When Sn3GeS2Se6 (space group P3m1) (-2.4% uniaxial strain along [1-100]) is calculated with r²SCAN+D3(BJ)-ATM, the volume is 25 Å³ per atom.

When Cd2HgBe2Se5 (space group R3m) is calculated with r2SCAN meta-GGA (remark: without LO-TO splitting), the highest zone-center phonon frequency is 543 cm⁻¹.

We ran MACE-MPA-0 (machine-learned potential) on InGa5As6 (space group P31m) (-1.5% uniaxial strain along [11-20]) (remark: without LO-TO splitting) and found that its highest zone-center phonon frequency is 251 cm⁻¹.

When Rb3NaAuICl2 (space group Pm) (+1.5% shear strain between [100] and [010]) is calculated with HSE06 hybrid DFT, the mean distance to the nearest neighbour is 3.194 Å, the shortest distance from Rb to its first shell of neighbours is 3.235 Å and the longest distance from Rb to its first shell of neighbours is 3.701 Å.

When Nb2W2RuC5 (space group P3m1) is calculated with OFR2, the volume is 11 Å³ per atom.

When Ba3CdO4 (space group Cmmm) is calculated with r2SCAN meta-GGA (remark: without LO-TO splitting), the highest zone-center phonon frequency is 446 cm⁻¹.

When SbGaO3 (space group Pcca) is calculated with MACE-MPA-0+D3(BJ) (machine-learned potential), the lowest optical phonon at the zone centre (negative if imaginary) is -83.72 cm⁻¹.

When La6Pb3O2 (space group I4/mmm) is calculated with DFT (PBEsol), the volume is 29 Å³ per atom.